Simulation summary

With DD-PBE0 on HSE06 geometries, we obtain for the Zn-Sb pair (Zn_Sn–Sb_Sn) in rutile tin dioxide (P42/mnm) (charge +1, spin 1, about C1 symmetry, nucleus: Sn with 6 O at 2.03 to 2.08 Å, 4.68 Å from the atom with the most spin) (remark: the isotropic part lacks core polarization) an isotropic ¹¹⁹Sn hyperfine coupling constant A_iso of 12.6 MHz and an axial component b of the tin-119 hyperfine tensor (A∥ = A_iso + 2b) of 0.20 MHz.